Computed values

Formula & Case & Functional & Remark & Result \\
\hline
O3 adsorbate on Rh(211) with an existing adlayer of 1.7 C5H4Me per nm² & A = 1.78 nm² & rev-vdW-DF2 & this method missed its lab check on clean surfaces; an adsorbed state may be short-lived; it may split as it lands; the layer has a lower arrangement that the search missed & adsorption energy (negative values indicate binding) -3.32 eV \\
HCHO adsorbed on the Ru(0001) surface precovered with 9.8 × 10^14 CO/cm² & A = 1.02 nm² & optB88-vdW//rev-vdW-DF2 & the same calculation in rev-vdW-DF2 missed its lab check on clean surfaces & adsorption energy (negative values indicate binding) -1.18 eV; adsorption energy relative to that on the clean surface (positive = destabilized) 0.18 eV \\
ZrCl4 on clean monoclinic WO3(001) & not dissociated, surface concentration 0.92E14 cm-2 & rev-vdW-DF2//r2SCAN+rVV10 & not checked against measurements & E_ads (negative for stable adsorption) -1.24 eV \\
Hacac adsorbed on Al/Cu-terminated η2-CuAl(001) (axes b < c < a) & Hacac: acetylacetone (enol) & optB88-vdW//rev-vdW-DF2 & the same calculation in rev-vdW-DF2 missed its lab check & adsorption energy (negative values indicate binding) -2.61 eV; E_f [CH4(g)/H2O(g)/H2(g) reference] 2.62 eV \\
TiI4 adsorbed on bare monoclinic ZrO2(-111) & coverage 0.75 per nm², intact & RPBE-D3//r2SCAN+rVV10 & not checked against measurements; at best metastable, as a reacted form is lower in r2SCAN+rVV10 & E_ads (negative for stable adsorption) -2.57 eV \\
atomic N adsorbed on chlorinated α-Al2O3(0001), with 5.1 terminal Cl and 5.1 bridging OH per nm² & coverage of 0.73 × 10¹⁴ cm⁻² & rev-vdW-DF2//r2SCAN+rVV10 & not checked against measurements; at best metastable, as a reacted form is lower in r2SCAN+rVV10 & E_ads (negative for stable adsorption) -0.11 eV; ΔE_ads relative to ½ N2(g) 5.05 eV \\
SiH4 on Co/Si-terminated CoSi(100) with preadsorbed acac (2.6 nm⁻²) & 1.56 nm² cell, acac: acetylacetonate & rev-vdW-DF2 & this method missed its lab check on clean surfaces & adsorption energy (negative values indicate binding) -0.76 eV \\
adsorbed SiH3CH3 on tetragonal WSi2(112) (Si termination, 16.9 F/nm² preadsorbed) & A = 1.24 nm² & r2SCAN+rVV10//rev-vdW-DF2 & the same calculation in rev-vdW-DF2 missed its lab check on clean surfaces; the surface itself rearranges; the layer rearranges into a lower form than its reference; the layer has a lower arrangement that the search missed; may include a further rebuilding of the surface & adsorption energy (negative values indicate binding) -0.34 eV; adsorption energy relative to that on the clean surface (positive = destabilized) -0.02 eV \\
WOCl4/CoSi2(111) adsorption system, bare substrate with Si-Co-Si trilayer termination & not dissociated, surface concentration 0.91E14 cm-2 & vdW-DF2 & not checked against measurements; partly dissociated, with a bond stretched by over 18%; at best metastable, as a reacted form is lower in r2SCAN+rVV10 & E_ads (negative for stable adsorption) -0.85 eV \\
IrF6 on the Si-terminated IrSi(011) surface (axes b < a < c) with a precoverage of 19.1 Ir per nm² & A = 1.57 nm² & rev-vdW-DF2 & this method missed its lab check on clean surfaces & adsorption energy (negative values indicate binding) -2.42 eV \\
N2H4 adsorbed on H-terminated Si(110), with one H on each top Si atom & not dissociated, surface concentration 0.80E14 cm-2 & ωB97M-V//r2SCAN+rVV10 & not checked against measurements & E_ads (negative for stable adsorption) -0.30 eV \\
W(NtBu)2(NMe2)2 adsorbed on Ge(100)-(2×1), with one Cl on each dimer atom & coverage 0.39 per nm², intact & RPBE-D3//r2SCAN+rVV10 & not checked against measurements; the gap nearly closes, so it's sensitive to the cell and method & E_ads (negative for stable adsorption) -0.57 eV \\